{"formula": "the reaction MoO2Br2* → MoO2Br* + Br* on Mo(321) precovered with 10.8 H per nm²", "case": "1.11 nm² cell", "xc": "RPBE//rev-vdW-DF2", "remark": "the layer rearranges into a higher form than its reference, and a lower one may exist", "energy of the transition state relative to the gas-phase reactant [eV]": -2.49}